DFT results

[r2SCAN on HSE06 geometries] wurtzite AlN in P63mc, vanadium (V, which isn't a vacancy) on Al's site, charge -1, spin 3/2, about C1 symmetry, nucleus: Al with 4 N at 1.85 to 1.91 Å, 3.03 Å from the atom with the most spin, mean of 2 alike: ²⁷Al CQ = -1.86 MHz, spin-up minus spin-down electron count in the atom's Voronoi cell = 0.006 electrons
[HSE06] sapphire (alumina), aluminum vacancy next to aluminum-site calcium (VAl–CaAl), charge -3, spin 1/2, about C1 symmetry, nucleus: Al with 6 O at 1.83 to 1.97 Å, part of the defect, 3.7 Å from the atom with the most spin: ²⁷Al CQ = -6.87 MHz, quadrupolar asymmetry parameter ηQ = 0.78, spin-up minus spin-down electron count in the atom's Voronoi cell = 0.000 electrons